Computed values

[PBEsol] Ga3Al3SbP2As3 (Cm): Vickers hardness (empirical estimate) = 6.264 GPa, longitudinal speed of sound in a polycrystal = 5.477 km/s, transverse speed of sound in a polycrystal = 3.127 km/s, elastic Debye temperature = 364.9 K
[SevenNet-l3i5 (machine-learned potential)] SnGe4SiN8 (F-43m): Vickers hardness (empirical estimate) = 17.71 GPa
[PBEsol] AlGa5Si6P6 (Cm): Vickers hardness (empirical estimate) = 8.216 GPa, longitudinal speed of sound in a polycrystal = 6.898 km/s, transverse speed of sound in a polycrystal = 4.031 km/s, elastic Debye temperature = 489.4 K